At the PBEsol+DMFT level, the (110) surface plane of bcc Fe (Im-3m, cubic) (5.9-Å-thick slab) shows a max. long-lived d moment (PM state) of 2.137 μ_B and an instantaneous d-shell moment (maximum over sites) of 2.545 μ_B. At the MS0 level, the (110) surface plane of AgZrHf (P4/mmm, tetragonal) (4.5-Å-thick slab) shows a density of electronic states g(E) within roughly 0.2 eV on either side of the Fermi level of 1.272 states/eV per atom. According to r²SCAN, a neutral V-on-Au antisite in VPd2Au2 (I4/mmm) (25-atom cell, from the pure elements) has a formation enthalpy of -0.55 eV. At the PET-OMat-S+D3(BJ) (machine-learned potential) level, Fe substituting for Te in hexagonal GaTe (P63/mmc) (1 in 16) shows a substitution energy E_sub of 3.29 eV. At the PBEsol level, a neutral Ni vacancy in CeNiB4 (I4/mmm) (24-atom cell, from the pure elements) shows a formation enthalpy of 2.70 eV. At the PBEsol level, Rh substituting for Ni in NiAl2O4 (I41/amd) (1 in 4) shows a unit cell dimension a of 5.765 Å, a c-axis length of 8.090 Å, a mean distance between the dopant and its 4 nearest neighbours of 2.050 Å and a per-atom volume change ΔV/V_0 of 2.373 %. According to PBEsol, a 2D sheet of Mo2WS5Te (Cm, monoclinic) (2-layer stack) has a calculated minimum vertical band gap of 0.929 eV. At the HSE06 level, the (100) surface plane of CoLaN3 (P-1, triclinic) (16.2-Å-thick slab) shows a calculated minimum vertical band gap of 1.618 eV. According to r²SCAN, As replacing Se (As_Se) (5-fold site) in Ba2Se3 (I41md, tetragonal) (1-in-18 replacement) has a substitution energy E_sub of 1.57 eV. According to r²SCAN, Hf replacing Y (Hf_Y) in AlYGe (I4/mmm, tetragonal) (1-in-10 replacement) has a substitution energy E_sub of 0.97 eV. At the LDA level, VTi2Ge6 (C222, orthorhombic) shows a density of electronic states g(E) within roughly 0.4 eV on either side of the Fermi level of 0.432 states/eV per atom. At the HSE12s level, the (001) surface plane of AlSiP3 (Pnma, orthorhombic) (9.1-Å-thick slab) shows a calculated minimum vertical band gap of 1.061 eV. According to HSE06, InPtSr (P31m, trigonal) has a density of electronic states g(E) within roughly 0.4 eV on either side of the Fermi level of 0.418 states/eV per atom. According to PBEsol, Cd replacing Ga (Cd_Ga) in Ga2Pt9Nb (P4/mmm, tetragonal) (1-in-4 replacement) has a substitution energy E_sub of 0.86 eV. At the PET-OMat-S (machine-learned potential) level, Ni2CeP2 (I4/mmm, tetragonal) shows an atomic volume of 14.6 Å^3/atom. According to r²SCAN, the (010) surface of Pd4Ni2Ge2Si (Amm2) (10.9 Å film) has a surface formation energy of 1.66 J m⁻². According to HSE06, the (11-20) surface plane of InAg2Au3 (P-6m2, hexagonal) (4.4-Å-thick slab) (remark: doubtful: it includes the strain energy of another functional's geometry) has a surface formation energy of 0.80 J m⁻². At the vdW-DF3-opt1 level, a neutral Na-site vacancy (V_Na) in InNaP (C2/m, monoclinic) (36-atom supercell, referenced to the pure elements) (remark: doubtful: it includes the strain energy of another functional's geometry) shows a formation enthalpy of 1.47 eV. At the r²SCAN level, P replacing Se (P_Se) in a sheet of TiSe2 (1-in-24 replacement) shows a work function φ of 5.80 eV. According to PBEsol, Hf4ZnMgO10 (Amm2, orthorhombic) (remark: doubtful) has a hole effective mass (harmonic mean over directions) of 1.068 m_e. At the HSEsol level, Ag2Zn2InGaS6 (P1) shows a calculated band-gap energy of 1.61 eV. According to PBEsol, MnAu3 (I4/mmm) has a minimum optical phonon frequency ω_min at the Γ point (imaginary modes negative) of 80.40 1/cm. At the TM level, a (0001) film of NiSe (about 8 Å thick, with Te for the outermost Se) shows a work function φ of 4.07 eV. At the r²SCAN level, the (001) surface plane of AgAu2 (I4/mmm, tetragonal) (12.3-Å-thick slab) (remark: doubtful: the k-mesh, or the interpolation on it, may be too coarse) shows a density of electronic states g(E) within roughly 0.2 eV on either side of the Fermi level of 0.285 states/eV per atom.